Computed values

## ordered Ga₀.₅Al₀.₅As (P3m1), (0001) in-plane biaxial strain of +2.4%
revPBE+SOC results
orientationally averaged effective hole mass (harmonic average): 0.132 m0

## ordered AlP₀.₅As₀.₅ (Cm), (001)-plane biaxial strain: +1.6%, cell clamped out of plane
PBE results
orientationally averaged effective hole mass (harmonic average): 0.286 m0
strain energy: 6.283 meV/atom
mean in-plane stress σ∥ (positive = tensile): 2.780 GPa

## Sr₂TiPbO₆ (P4/mmm)
revPBE results
remark: doubtful: the gap is so narrow that the bands may be inverted
orientationally averaged effective hole mass (harmonic average): 0.550 m0

## ZrSi₂O₆ (C222), in the unit cell of GeSi₂O₆
PBEsol results
orientationally averaged effective hole mass (harmonic average): 2.391 m0

## ordered In₁.₅Al₀.₅O₃ (R3), (0001) in-plane biaxial strain of -1.6%
LDA results
remark: doubtful
orientationally averaged effective hole mass (harmonic average): 2.525 m0

## ordered Ge₀.₅Si₀.₅O₂ (Fmmm), under an applied pressure of 8 GPa
r2SCAN results
remark: doubtful
orientationally averaged effective hole mass (harmonic average): 1.696 m0

## PbZrCO (P3m1)
rev-vdW-DF2 results
remark: doubtful: the gap is so narrow that the bands may be inverted
orientationally averaged effective hole mass (harmonic average): 2.035 m0

## Lu₄Ti₃O₁₂ (R3̄), under an applied pressure of 16 GPa
PBEsol results
orientationally averaged effective hole mass (harmonic average): 0.887 m0

## Ba₂ZrTiO₆ (Amm2)
PBE results
orientationally averaged effective hole mass (harmonic average): 1.274 m0

## Cs₂Ni₃P₂I₂ (Fmm2), (100)-plane biaxial strain: +1%, cell clamped out of plane
PBEsol results
remark: doubtful
orientationally averaged effective hole mass (harmonic average): 4.445 m0

## Y₂InGaO₆ (R3)
LAK results
remark: doubtful
orientationally averaged effective hole mass (harmonic average): 2.605 m0

## In₂AlGaO₆ (R3)
PBEsol results
remark: doubtful
orientationally averaged effective hole mass (harmonic average): 1.868 m0

## InGa2P3 (R3)
PBE results
orientationally averaged effective hole mass (harmonic average): 0.200 m0

## H2Mg2SiO5 (Imm2), +2% biaxial strain in the (001) plane, other dimensions held
PBEsol results
remark: doubtful
orientationally averaged effective hole mass (harmonic average): 6.285 m0

## kappa-aluminum(III) oxide, (001) in-plane biaxial strain of -1%
r²SCAN+D3(BJ)-ATM results
orientationally averaged effective hole mass (harmonic average): 3.066 m0
strain energy: 2.676 meV/atom
mean in-plane stress σ∥ (positive = tensile): -4.847 GPa

## 15R-carborundum, (0001)-plane biaxial strain: +1.5%, cell clamped out of plane
PBEsol results
orientationally averaged effective hole mass (harmonic average): 0.505 m0
measured: unstrained SiC (alpha, wurtzite, P63mc): hole mass 1 m_e (300 K)

## B₄N₃P (Pmm2)
r2SCAN results
remark: doubtful
orientationally averaged effective hole mass (harmonic average): 0.421 m0

## SnHfSSe₃ (P3m1)
PBE+D3(BJ) results
orientationally averaged effective hole mass (harmonic average): 0.544 m0

## LiF (lithium fluoride) (Fm3̄m), under an applied pressure of 20 GPa
r2SCAN results
remark: doubtful
orientationally averaged effective hole mass (harmonic average): 2.178 m0

## GeS₂ (germanium disulphide) (Ibam), (001) in-plane biaxial strain of -1.2%
rVV10 results
orientationally averaged effective hole mass (harmonic average): 1.531 m0
strain energy: 0.814 meV/atom
mean in-plane stress σ∥ (positive = tensile): -0.428 GPa

## Ca₃Pb₃Nb₄S₁₆ (C2/m)
PBE results
orientationally averaged effective hole mass (harmonic average): 1.127 m0

## rutile tin(IV) oxide (P4₂/mnm)
r2SCAN results
orientationally averaged effective hole mass (harmonic average): 1.414 m0

## LiAgCl2 (R-3m)
PBEsol results
orientationally averaged effective hole mass (harmonic average): 0.964 m0

## GeC (germanium carbide) (F4̄3m), in the unit cell of SiC
SCAN results
orientationally averaged effective hole mass (harmonic average): 0.353 m0